Calculated properties

* MnCuSrSe3(010) slab in P2_1/m, film thickness 3.9 Å: DFT-PBEsol net moment 0.67 μB per atom
* MoVS2TeSe in Pm: vdW-DF-cx net moment 0.12 μB per atom
* Fe3Co5 in I4/mmm: DFT-PBEsol net moment 1.92 μB per atom
* Ni3Co4(110) slab in Immm, film thickness 4.0 Å: DFT-r2SCAN net moment 1.44 μB per atom
* CuAgCo2 in I4/mmm: DFT (LDA) net moment 0.84 μB per atom
* SmKF4 in Pnma: HSEsol net moment 0.83 μB per atom
* SnFe2Ba3O9 in P-3m1: DFT-HSE06 net moment 0.53 μB per atom
* Cd2FeMn7Ta2 in Pm: DFT-r2SCAN net moment 1.19 μB per atom